Simulation summary

- CuIn5Se4S4 (P-42m): hybrid DFT (HSE06) ΔEf -0.64 eV atom⁻¹
- orthorhombic Nb4V2Si5 (Ibam): DFT (r2SCAN) ΔEf -0.68 eV atom⁻¹